DFT results

Formula & Space group & Functional & ρλ product along the least favorable axis [×10⁻¹⁶ Ω m²] \\
\hline
HfZr3Pd12 & P4/mmm & DFT (r2SCAN) & 48.8 \\
Au2LaSr & Amm2, #38 & DFT (r2SCAN) & 31.3 \\